Calculated properties

ωB97X-D3(BJ) gives the ligand-exchange pathway from SiBr$_{4}$ + TiCl$_{4}$ to SiBr$_{3}$Cl + TiBrCl$_{3}$ in the gas phase a length of the first reactant's silicon–bromine bond undergoing reaction of 2.18 Å, a Mayer bond order of the first reactant's reacting silicon–bromine bond of 1.26, a Si Hirshfeld charge (first reactant) of 0.25 e, a length of the titanium–chlorine bond that reacts in the second reactant of 2.16 Å, a MBO(Ti–Cl) for the reacting bond in the second reactant of 1.20 and a Hirshfeld charge on Ti in the second reactant of 0.42 e.

B3LYP-D4/C-PCM gives the second transition state in the aqueous cleavage of the Si-Br bond of Si(SiH3)3-Br (a cluster model of silicon after a halogen's etch) by H3PO4 (3 further explicit waters, etchant at 1 mol/L, associative path; at this point: Si-Br breaks and H transfer) a Si–Br_LG distance (LG: leaving group) of 2.979 Å and a modulus of the imaginary frequency ω$_{i}$ of 450 1/cm.